Compound, Space group, Method, Volume [Å³/atom]
BaCa2S3, No. 71, HSE06, 28